First-principles data

crystal & symmetry & system & functional & computed band gap [eV] \\
\hline
ordered Mo₁.₅W₀.₅S₃ & Pm & - & PBEsol & 0.00 \\
ScWN₃ & P2₁/m & - & HSE06 & 2.63 \\
Ti₃TaNb₂Ru₆ & P-3m1 & - & HSE06 & 0.00 \\
ZrGeSeTe₃ & Cmc2₁ & - & HISS+SOC & 1.15 \\
RhZn₂Ga & P2₁/m & - & PBEsol & 0.00 \\
Ca₃Cu₂Al₇ & C2/m & - & HSE06 & 0.00 \\
CsNaMgO₂ & C2/c & - & HSE06 & 4.63 \\
Ba3Pt7Ga2 & C2/m & (100) surface, 4.6 Å film & PBEsol & 0.00 \\
TaV5W4 & P4/mmm & (101) surface, 9.0 Å film & r²SCAN+SOC & 0.00 \\
In₂GeO & Fdd2 & - & HSE06 & 0.00 \\
(111) Ti₃In surface & Pm-3m & 9.5 Å thick layer & vdW-DF3-opt2 & 0.00 \\
YPd2ZnGa2 & P-3m1 & (11-20) surface, 4.3 Å film & PBEsol & 0.00 \\